WC gives the strontium titanium niobium oxide Sr2TiNbO6 (P4/mmm) (+0.8% equibiaxial strain in (100)) a density of states N(E) averaged over approximately EF ± 0.2 eV of 0.201 states/eV per atom.

DFT-PBE predicts that Tl3BrI2 (P4/mmm) has a calculated direct band gap of 1.975 eV.

PET-OMat-S (machine-learned potential) predicts that the titanium vanadium oxide TiVO4 (I-4m2) (+3.6% equibiaxial strain in (001)) has a cell volume per atom of 12 A^3/atom.

MACE-MPA-0 (machine-learned potential) predicts that C15 LaNi2 (Fd-3m) (+1.5% biaxial strain in the (111) plane, other dimensions held) has a strain energy Es of 5.015 meV atom⁻¹ and an average in-plane stress (σxx + σyy)/2 (tensile > 0) of 3.103 GPa.

DFT-PBE gives FeCoB2 (Pmn21) (+3.6% shear strain between [001] and [100]) a magnetization M of 0.3 μ_B/atom.

r2SCAN+D3(BJ) predicts that AlB7N8 (Fmm2) (at 2 GPa) has a calculated VBM–CBM gap of 4.2 eV.

DFT-PBEsol gives ScTaNi2Ga2 intermetallic (Pmc2_1) a cell volume per atom of 15 A^3/atom.

DFT-r2SCAN predicts that Mn3Ag4ZnO8 (C2/m) has a magnetization M of 0.7 μ_B/atom.